pyrite-type MgSe2
functional: HSE
calculated band gap E_g: 2.64 eV

B3 Lu1 O8 Si1 (space group P21/c)
functional: r²SCAN
calculated band gap E_g: 6.27 eV

Th2ZnSi3 (space group Imm2)
functional: r²SCAN
net magnetization: 0.00 Bohr magnetons per atom

Ir1 Mg1 Sn4 (space group P4/nbm)
functional: r²SCAN
calculated density: 8.74 g/cm3
cohesive energy of the solid: 3.79 eV/atom
total DOS at the Fermi energy: 0.412 per eV per atom

Al1 O3 Rh1 (space group P63/mmc)
functional: r²SCAN
volume per atom: 9.8 Å3/atom

Li2NiN (space group P6/mmm)
functional: r²SCAN
calculated density: 3.36 g/cm3
formation energy ΔE_cp relative to the most competing phases: 13 meV/atom
cohesive energy of the solid: 3.53 eV/atom

Li2CrI6 (space group C2/m)
functional: time-dependent LDA
TDDFT principal electron energy-loss peak position: 17.1 eV

Br6 K1 Na1 Sn2 (space group R3)
functional: HSE
calculated direct band gap: 2.50 eV

Ca1 Sb1 Zn1 (space group P63/mmc)
functional: r²SCAN
formation energy: -0.79 eV/atom

Hg6 K2 S7 (space group P-421m)
functional: r²SCAN
volume per atom: 26.6 Å3/atom

As2 Ca1 In2 (space group R-3m)
functional: PBE with spin-orbit coupling
inversion energy at the PBE level (positive for normal, negative for inverted ordering): -0.29 eV

HfTiO4 (space group Pca21)
functional: r²SCAN
volume per atom: 10.8 Å3/atom

P8 Zn1 Zr7 (space group Fm-3m)
functional: r2SCAN, for the best-conducting or the mean polarisation
remark: above a zero of ε1 at 1.52 eV that is too damped to count
lowest plasmon energy for the most conductive or the average polarisation: 18.86 eV

Pd1 Po1 Sb1 (space group R3)
functional: PBE with spin-orbit coupling
mean PBE spin splitting at E_F: 102 meV

spinel CuRh2S4 (space group Fd-3m)
functional: r²SCAN
net magnetization: 0.00 Bohr magnetons per atom

YRh6Si3P (space group P-6m2)
functional: isotropic Eliashberg theory in PBEsol
isotropic Migdal–Eliashberg critical temperature: 0.0 K